Within r2SCAN+rVV10, Ag substituting for Mg in MgCuIn4 [I4/mcm] (1 in 4) (remark: doubtful) is found to have a near-Fermi-level density of states (DOS, window half-width ≈ 0.4 eV) of 0.297 states/eV per atom.

Al2Co3Ta [P4/mmm] was studied in LDA (VWN) (remark: doubtful: the average over energy may be far from the value at the Fermi level itself, and can even change the other way), where its near-Fermi-level density of states (DOS, window half-width ≈ 0.4 eV) equals 0.587 states/eV per atom.